Task: estimate the rev-vdW-DF2//r2SCAN+rVV10 result for the reaction OH(surface) + 1/2 Cl2(g) → Cl(surface) + 1/2 O2(g) + 1/2 H2(g) on rearranged OH-terminated amorphous InGaZnO4 with 5.2 OH/nm² replaced by Cl (periodic surface cell, 1.16 nm² in area) (remark: not checked against measurements; a rebuilt layer, which a real surface needn't reach; one patch of a glass that a learned potential made).
Answer: mean ΔE_rxn from zero up to this coverage 1.08 eV